Ta2NbMoCo12 (C2), neutral Co vacancy (site 1 of 6), 32-atom cell, from the pure elements
functional: DFT-LDA
remark: doubtful: it includes the strain energy of another functional's geometry
formation enthalpy: 2.43 eV

Sr2Pt4Zn3Ga (P-4m2), neutral Pt vacancy (site 1 of 3), 30-atom cell, from the pure elements
functional: HSE06 hybrid DFT
remark: doubtful: it includes the strain energy of another functional's geometry
formation enthalpy: 1.57 eV

InAl5As5Sb (Cm), neutral H at an interstitial site, pure-element reservoirs, 36-atom supercell
functional: DFT-LDA
remark: doubtful: it includes the strain energy of another functional's geometry
formation enthalpy: 1.01 eV

Cu7In (Fm-3m), neutral Cu vacancy defect (next to 12 Cu), indium-rich, 32 atoms/cell
functional: r2SCAN meta-GGA
formation enthalpy: 1.21 eV

SrCu2GeS4 (P3221), neutral S-on-Cu antisite, 24-atom cell, from the pure elements
functional: DFT (PBEsol)
formation enthalpy: 1.58 eV

Mg2Pd5Au5 (C2/m), neutral Au vacancy defect (next to 2 Au, 4 Mg and 6 Pd), pure-element reservoirs, 36-atom supercell
functional: r2SCAN meta-GGA
formation enthalpy: 1.45 eV

TiNiSi4 (C2/m), neutral Ni on the Si site (next to 1 Ni, 3 Si and 3 Ti), pure-element reservoirs, 36-atom supercell
functional: r2SCAN meta-GGA
formation enthalpy: 0.31 eV

ordered Ta0.25Nb0.75Mo (Pmmm), neutral Mo on the Nb site (site 1 of 2), pure-element reservoirs, 32-atom supercell
functional: DFT (PBEsol)
formation enthalpy: 0.04 eV

ordered SrAu2In0.5Ga1.5 (P-4m2), neutral Au vacancy defect (site 1 of 3), pure-element reservoirs, 30-atom supercell
functional: DFT (PBEsol)
formation enthalpy: 1.21 eV

MgZn3O4 (I4/mmm), neutral O vacancy (next to 2 Mg and 4 Zn), 40-atom cell, from the pure elements
functional: DFT (PBEsol)
formation enthalpy: 4.76 eV

PtPd3Au2 (P4/mmm), neutral Pd-on-Au antisite, 24-atom cell, from the pure elements
functional: r2SCAN meta-GGA
formation enthalpy: 0.12 eV

TaWSe3Te (P3m1), neutral Se on the Ta site (next to 6 Se), pure-element reservoirs, 36-atom supercell
functional: MACE-MPA-0 (machine-learned potential)
remark: doubtful: it includes the strain energy of another functional's geometry
formation enthalpy: 3.57 eV

ordered SnSi2.5Ge2.5C (P1), neutral Ge on the Sn site (next to 4 Ge), pure-element reservoirs, 28-atom supercell
functional: PET-OMAD-S (machine-learned potential)
formation enthalpy: -0.49 eV

ZrRu2Sn (P4/mmm), neutral Sn vacancy defect, pure-element reservoirs, 32-atom supercell
functional: vdW-DF3-opt1
remark: doubtful
formation enthalpy: 3.71 eV

SrHfO3 (R-3), neutral Sr vacancy, 30-atom cell, from the pure elements
functional: MACE-MPA-0+D3(BJ) (machine-learned potential)
formation enthalpy: 7.41 eV

ordered PbS0.5Se0.5 (P4/nmm), neutral Se on the S site, pure-element reservoirs, 32-atom supercell
functional: PET-OMat-S (machine-learned potential)
formation enthalpy: -0.03 eV

ordered Sn0.5Ge0.4Si0.1 (Cm), neutral Si on the Sn site (site 4 of 5), pure-element reservoirs, 30-atom supercell
functional: DFT (PBEsol)
formation enthalpy: 0.29 eV

AuAl7 (Fm-3m), neutral Al vacancy (next to 10 Al and 2 Au), 64-atom cell, Au-rich
functional: r2SCAN meta-GGA
remark: doubtful
formation enthalpy: 0.50 eV

SrZrGeO5 (C2/c), neutral Li at an interstitial site, pure-element reservoirs, 32-atom supercell
functional: mBEEF
remark: doubtful: it includes the strain energy of another functional's geometry
formation enthalpy: 0.95 eV

UNi4Zn (F-43m), neutral U-on-Zn antisite, 24-atom cell, from the pure elements
functional: r2SCAN meta-GGA
remark: doubtful: it includes the strain energy of another functional's geometry
formation enthalpy: 0.05 eV

HfPd8Al2 (Immm), neutral Hf interstitial, 33-atom cell, from the pure elements
functional: HSE06 hybrid DFT
remark: doubtful: it includes the strain energy of another functional's geometry
formation enthalpy: -1.53 eV

Hf5Sn3 (P63/mcm), neutral B at an interstitial site, hafnium-rich, 32 atoms/cell
functional: PET-OMat-S (machine-learned potential)
formation enthalpy: -2.04 eV

RuRhAl12 (Amm2), neutral Rh self-interstitial, pure-element reservoirs, 28-atom supercell
functional: DFT (PBEsol)
formation enthalpy: -1.01 eV

Sc6RhTe2 (P31m), neutral Rh on the Sc site (14-fold site), pure-element reservoirs, 27-atom supercell
functional: DFT (PBEsol)
formation enthalpy: 0.22 eV